1. RhSi [Pnma], argon trapped by the rhodium vacancy, Ar coordinated by 3 Rh and 5 Si, host Si displaced from the lattice sites: r2SCAN+rVV10 on rescaled r2SCAN geometries (remark: not checked against measurements; the small cell strains the interstitial, raising its energy) ZPE-uncorrected E_bind(Ar_i–vacancy) with attraction taken as positive 3.75 eV, Ar–vacancy binding energy (relative to interstitial Ar, positive for attraction, with r2SCAN ZPE correction) 3.76 eV
2. TaC [Fm-3m], argon trapped by the carbon vacancy, 6 Ta and 12 C around the argon atom: PBEsol on rescaled r2SCAN geometries (remark: not checked against measurements; the small cell strains the interstitial, raising its energy) ZPE-uncorrected E_bind(Ar_i–vacancy) with attraction taken as positive 4.85 eV, Ar–vacancy binding energy (relative to interstitial Ar, positive for attraction, with r2SCAN ZPE correction) 4.87 eV
3. Ni2Al3 [P-3m1], Ar trapped at a vacancy of Al, the lowest of the inequivalent Al sites, Ar next to 5 Al and 2 Ni, host Ni displaced off the lattice sites: RPBE on rescaled r2SCAN geometries (remark: not checked against measurements; includes the vacancy's move to another kind of site) ZPE-uncorrected E_bind(Ar_i–vacancy) with attraction taken as positive 3.12 eV, Ar–vacancy binding energy (relative to interstitial Ar, positive for attraction, with r2SCAN ZPE correction) 3.13 eV
4. IrO2 [P42/mnm], Ar trapped at a vacancy of O, Ar next to 3 Ir and 6 O: PBEsol on rescaled r2SCAN geometries (remark: not checked against measurements) ZPE-uncorrected E_bind(Ar_i–vacancy) with attraction taken as positive 3.65 eV, Ar–vacancy binding energy (relative to interstitial Ar, positive for attraction, with r2SCAN ZPE correction) 3.66 eV
5. TiAlN2 [I4_1/amd], argon trapped by the aluminum vacancy, nearest neighbours of Ar: 6 N, 3 Ti, 5 Al, one Ti displaced from its lattice site to an Al site: DFT-r2SCAN (remark: not checked against measurements; the small cell strains the interstitial, raising its energy; the lone vacancy reconstructs, with one Ti atom moved from its own site to a site of Al) ZPE-uncorrected E_bind(Ar_i–vacancy) with attraction taken as positive 5.40 eV, Eb of interstitial Ar to the vacancy (with ZPE, Eb > 0 for attraction) 5.40 eV